According to DFT (LDA), Au (110) (5.7 Å thick film) has a mean distance to the closest neighbouring atom of 2.737 Å, a film thickness t from the outermost nuclear positions of 4.015 Å and a shortest interatomic distance of 2.737 Å.
According to HSE06@PBE, the (001) surface of rock-salt AgBr [Fm-3m] (5.8 Å film) has an electron affinity of 4.16 eV. In experiments on AgBr (Fm-3m), the electron affinity is 3.5 eV (p-type).
At the r²SCAN+SOC level, a neutral Al vacancy (10-fold site) in PtCuAl4 [R-3m] (24-atom cell) shows a N(E) within ~0.4 eV of E_F of 0.337 states/eV per atom.
According to revTPSS, an Al-for-Si substitution in ordered Sn0.5Si0.5O2 [Pc] (1 out of 4) has a net spin magnetic moment per cell of 1 Bohr magnetons and a largest single-site spin moment (m_max) of 0.387 Bohr magnetons.
At the DFT-r2SCAN level, V2CN (110) [P4/mmm] (8.3 Å thick film) (remark: doubtful: it includes the strain energy of another functional's geometry) shows a surface energy per unit area of 1.28 J m⁻².
According to DFT-PBEsol, Al2GaB3N6 [Cm] (remark: doubtful) has an electron band mass of 0.42 m_0.
According to DFT-PBE, a slab model of the (0001) surface of Fe3Co2 (film thickness ~8 Å, {111}-oriented with respect to the parent cubic axes, Mn in place of the outermost Co) has a mean distance to the closest neighbouring atom of 2.420 Å, a thickness d from the bottommost to the topmost atom of 7.571 Å and a substituent–host NN distance in the slab of 2.550 Å.
At the DFT-HSE06 level, a neutral Al-on-As antisite in Al2AsP [P-4m2] (32-atom cell) shows a calculated largest gap near E_F of 0.638 eV, a calculated electronic gap between occupied and empty levels of 0.638 eV, a net spin magnetic moment per cell of 2 Bohr magnetons and a largest single-site spin moment (m_max) of 0.175 Bohr magnetons.
At the PET-OMat-S (machine-learned potential) level, chalcopyrite CdSnAs2 [I-42d] shows an E_f of -0.12 eV/atom. When CdSnAs2 (I-42d) is measured, the formation enthalpy is -60.7 kJ/mol.
According to DFT-r2SCAN, ilmenite MgSnO3 has a hole effective mass (harmonic mean over directions) of 1.812 m_0.
According to rVV10, a neutral P-on-S antisite (site 1 of 6) in SnPS3 [Pc] (40-atom cell) (remark: doubtful: the moment doesn't fit the electron count, so bands are partly filled on this k-mesh) has a net spin magnetic moment per cell of 0.743 Bohr magnetons and a largest single-site spin moment (m_max) of 0.119 Bohr magnetons.
According to DFT-PBE, Zr2CS MAX phase (11-20) (5.1 Å thick film) has a N(E) within ~0.2 eV of E_F of 0.461 states/eV per atom.
At the r²SCAN+rVV10 level, a neutral Zr vacancy in ZrO2 [P42/nmc] (24-atom cell) shows a calculated largest gap near E_F of 2.706 eV and a calculated electronic gap between occupied and empty levels of 1.008 eV. Experiment gives undoped ZrO2 (tetragonal, P42/nmc) a band gap of 5.8 eV.
At the r²SCAN+rVV10 level, the neutral Te self-interstitial in MoTaTe4 [P-6m2] (cell size N_atoms = 24) shows a N(E) within ~0.4 eV of E_F of 0.263 states/eV per atom.
According to WC, Ga substituting for Sn in SnGe9Si2 [P3m1] (1 in 4) (remark: doubtful: the moment doesn't fit the electron count, so bands are partly filled on this k-mesh) has a net spin magnetic moment per cell of 0.530 Bohr magnetons and a largest single-site spin moment (m_max) of 0.067 Bohr magnetons.
According to DFT-PBEsol, a N-for-O substitution (site 3 of 4) in CuGaW2O8 [P2] (12.5% N-doped) has a net spin magnetic moment per cell of 1 Bohr magnetons and a largest single-site spin moment (m_max) of 0.552 Bohr magnetons.